{"formula": "Pb₃Fe₂O₄Cl₂", "sg": "#139", "xc": "PET-OMat-S (machine-learned potential)", "atomic volume [Å³/atom]": 17.9}
{"formula": "BaVNiP₂", "sg": "#119", "xc": "HSE", "near-Fermi-level density of states (DOS, window half-width ≈ 0.2 eV) [states/eV per atom]": 0.162, "spin polarization near the Fermi level [%]": 67.49, "maximum local spin moment [μ_B]": 1.619}